Calculated properties

We ran RPBE//r²SCAN+rVV10 on the reaction HBr(g) → HBr(surface, split or whole) on surface obtained by adsorbing 3.1 HBr per nm² on the bare (111) face of bixbyite-structured Y₂O₃ (lateral cell area of 1.94 nm²) (remark: not checked against measurements; a rebuilt layer, which a real surface needn't reach) and found that its mean differential reaction energy over the range from zero to this coverage is -2.03 eV and its mean reaction energy between 1.5 nm⁻² and this coverage is -1.38 eV.
When the band of the skeletal bend at N bonded to two C, Hf and Si (mixed with the skeletal bend at Si bonded to two C, N and O; Hf-O stretch of O bonded to Hf and Si; one mode per cell) at the reacting site after the step O-H* + SiMe2(NMe2)2 → O-SiMe2(NMe2)* + HNMe2 on hydroxylated m-HfO₂(1̄11) with 2.3 terminal and 2.3 bridging OH groups per nm² (lateral cell size 1.3 nm²) is calculated with r²SCAN+rVV10 (remark: the product may have lower forms), the share of the assigned vibration in the band is 32 %.